DFT results

1. monoclinic Ga2AlAs2Sb [Cm, No. 8], (010) facet, film thickness 8.4 Å: SevenNet-0 (machine-learned potential) E_surf 0.47 J/m^2
2. orthorhombic Mo2C, (010) facet, film thickness 6.1 Å: BLYP (remark: doubtful: it includes the strain energy of another functional's geometry) E_surf 2.43 J/m^2
3. rhombohedral NbSi3C4 [R3m, No. 160], (11-20) facet, film thickness 6.3 Å: GGA-PBEsol E_surf 2.34 J/m^2
4. rock-salt AlAs, (001) facet, film thickness 13.1 Å: GGA-PBE (remark: doubtful: it includes the strain energy of another functional's geometry) E_surf 0.38 J/m^2
5. hexagonal TaSi2, (0001) facet, film thickness 8.7 Å: GGA-PBEsol E_surf 2.59 J/m^2
6. hexagonal Mo3Sn [P6_3/mmc, No. 194], (0001) facet, film thickness 7.0 Å: PET-OMat-S (machine-learned potential) E_surf 1.57 J/m^2
7. NiAs-type AuSn, (11-20) facet, film thickness 6.5 Å: DFT-LDA E_surf 0.92 J/m^2
8. VWGe2Si2 [Cmmm], (010) surface, 16.1 Å film: PET-OMat-S (machine-learned potential) E_surf 1.59 J/m^2
9. monoclinic Ag3SnP7 [P2_1/m, No. 11], (010) facet, film thickness 16.5 Å: r2SCAN+D3(BJ) (remark: doubtful: it includes the strain energy of another functional's geometry) E_surf 1.15 J/m^2
10. tetragonal LaPd2Ge2 [I4/mmm, No. 139], (100) facet, film thickness 4.4 Å: GGA-PBE E_surf 1.07 J/m^2
11. orthorhombic InI [Cmcm, No. 63], (010) facet, film thickness 6.2 Å: GGA-PBEsol E_surf 0.14 J/m^2
12. rhombohedral ScInO3 [R-3, No. 148], (0001) facet, film thickness 9.5 Å: RPBE (remark: doubtful: it includes the strain energy of another functional's geometry) E_surf 1.12 J/m^2
13. alpha-PbF2 [Pnma, No. 62], (010) facet, film thickness 7.7 Å: GGA-PBE E_surf 0.23 J/m^2
14. orthorhombic ordered Sn0.5Si0.5O2 [Cmmm, No. 65], (010) facet, film thickness 13.0 Å: MACE-MPA-0+D3(BJ) (machine-learned potential) E_surf 1.47 J/m^2
15. monoclinic Ni3Sn4 [C2/m, No. 12], (001) facet, film thickness 10.0 Å: GGA-PBEsol E_surf 1.08 J/m^2
16. monoclinic MgCdZnO3 [P2_1/m, No. 11], (100) facet, film thickness 5.5 Å: SevenNet-l3i5+D3(BJ) (machine-learned potential) E_surf 1.91 J/m^2
17. monoclinic ordered NiGe0.5Si0.5 [P2_1, No. 4], (100) facet, film thickness 9.1 Å: GGA-PBE (remark: doubtful: it includes the strain energy of another functional's geometry) E_surf 0.33 J/m^2
18. θ-Al2O3 [C2/m], (100) surface, 17.4 Å film: TPSS (remark: doubtful: it includes the strain energy of another functional's geometry) E_surf 0.71 J/m^2; vs expt.: Al2O3 (phase not stated): mean surface energy = 0.905 J/m² (face)
19. rock-salt NbC, (001) facet, film thickness 9.0 Å: r²SCAN (remark: doubtful: it includes the strain energy of another functional's geometry) E_surf 1.44 J/m^2; vs expt.: NbC (Fm-3m): mean surface energy = 2.35 J/m²
20. TiSiO4 [Cmmm], (100) surface, 9.4 Å film: GGA-PBE E_surf 0.71 J/m^2
21. orthorhombic PtNiGe2 [Pmc2_1, No. 26], (010) facet, film thickness 11.9 Å: GGA-PBEsol E_surf 1.90 J/m^2
22. InP, (110) facet, film thickness 10.4 Å: r²SCAN (remark: doubtful: it includes the strain energy of another functional's geometry) E_surf 0.73 J/m^2; vs expt.: surface energy = 0.86 J/m² (single crystal, (110) face, indentation bend fracture)
23. monoclinic MoP2 [C2/m, No. 12], (100) facet, film thickness 11.1 Å: r²SCAN (remark: doubtful: it includes the strain energy of another functional's geometry) E_surf 1.56 J/m^2
24. tetragonal Ca3H2I4 [I4/mmm, No. 139], (100) facet, film thickness 13.4 Å: MACE-MPA-0+D3(BJ) (machine-learned potential) E_surf 0.29 J/m^2